First-principles data

Within r²SCAN, Cu₄HF₃ in #221 is found to have an energy of formation of -0.57 eV/atom.

Within r²SCAN, HgPbZnCdS₄ in #8 is found to have an energy of formation of -0.56 eV/atom.

AsBi₃Se₂Te₄ in #44 was studied in GGA-PBEsol, where its energy of formation equals -0.03 eV/atom.

MgHfZnCd in #8 was studied in PET-OMAD-S (machine-learned potential), where its energy of formation equals -0.10 eV/atom.

Cu₇Ag in #225 was studied in LDA+SOC, where its energy of formation equals 0.06 eV/atom.

Within r²SCAN, Ti5IrGa2 in I4/mmm is found to have an energy of formation of -0.55 eV/atom.

Within TM, ZrV2NiSi2 in R-3m (remark: doubtful: it includes the strain energy of another functional's geometry) is found to have an energy of formation of -0.10 eV/atom.

zinc-blende MgS was studied in r²SCAN, where its energy of formation equals -1.66 eV/atom. Experiment gives MgS (Fm-3m) a formation enthalpy of -346 kJ/mol, or -1.793 eV/atom (298.15 K).

Within OFR2, LaFe₄Al₈ in #139 (spin-polarized, FM) (remark: doubtful: it includes the strain energy of another functional's geometry) is found to have an energy of formation of -0.40 eV/atom.

RbReF₆ in #166 was studied in SevenNet-l3i5 (machine-learned potential), where its energy of formation equals -2.47 eV/atom.

SnSi₅CGe₅ in #156 was studied in PET-OMAD-S (machine-learned potential), where its energy of formation equals 0.23 eV/atom.

TiCr2Pt9 in P4/mmm was studied in optPBE-vdW (remark: doubtful: it includes the strain energy of another functional's geometry), where its energy of formation equals -0.44 eV/atom.

InB3AsPSb2 in I212121 was studied in GGA-PBEsol, where its energy of formation equals 0.26 eV/atom.

Pb₄Sn₂S₃Se₃ in #8 was studied in HSE06, where its energy of formation equals -0.51 eV/atom.

Mg₂Au₂Ga in #71 was studied in HSE06 (remark: doubtful: it includes the strain energy of another functional's geometry), where its energy of formation equals -0.43 eV/atom.

MgZnSSe in R3m was studied in HSE06, where its energy of formation equals -1.16 eV/atom.

Within r²SCAN, ZnCd₂HgS₄ in #121 is found to have an energy of formation of -0.69 eV/atom.

LaYAg₃Zn in #8 was studied in GGA-PBEsol, where its energy of formation equals -0.32 eV/atom.

Within SevenNet-l3i5 (machine-learned potential), Ag₂GeS₃ in #9 is found to have an energy of formation of -0.22 eV/atom. In the lab, Ag2GeS3 (Cmc21) shows a formation enthalpy of -198 kJ/mol (298 K, EMF).

Within r²SCAN, Sn5OTe4 in R-3m (remark: doubtful: it includes the strain energy of another functional's geometry) is found to have an energy of formation of -0.28 eV/atom.

Mn₅B₂Ga in #140 was studied in GGA-PBEsol, where its energy of formation equals -0.28 eV/atom.

Na3Li3Zn2NiO6 in P31m was studied in vdW-DF2 (remark: doubtful: it includes the strain energy of another functional's geometry), where its energy of formation equals -1.83 eV/atom.

Ga₂AlSb₂As in #20 was studied in r²SCAN, where its energy of formation equals -0.32 eV/atom.

La₁₂Sn₃Al in #123 was studied in LDA (remark: doubtful: it includes the strain energy of another functional's geometry), where its energy of formation equals -0.42 eV/atom.

Within OFR2, Al₂GaP₂As in #107 is found to have an energy of formation of -0.22 eV/atom.

Within BLYP, K₂Cd in #191 (remark: doubtful: it includes the strain energy of another functional's geometry) is found to have an energy of formation of -0.03 eV/atom.

Cu₃NbS₃Se in #160 was studied in HSE06, where its energy of formation equals -0.73 eV/atom.

Within r²SCAN-L, PtPd₃Te₂Se₆ in #1 (remark: doubtful: it includes the strain energy of another functional's geometry) is found to have an energy of formation of -0.31 eV/atom.

Ta₄Cr₂C₃ in #156 was studied in r²SCAN+rVV10, where its energy of formation equals -0.40 eV/atom.

Within GGA-PBEsol, PtNi₆Ge in #187 (spin-polarized, FM) is found to have an energy of formation of -0.16 eV/atom.

Pd₃Ni₃GeSi₅ in #99 was studied in r²SCAN+rVV10, where its energy of formation equals -0.38 eV/atom.

Within GGA-PBEsol, Ag₂FeGeSe₄ in #31 (remark: not the ground state) is found to have an energy of formation of -0.12 eV/atom. Measurements on Ag2FeGeSe4 (phase not stated) find a formation enthalpy of -228.7 kJ/mol (298 K, first of two phase regions, EMF of galvanic cells).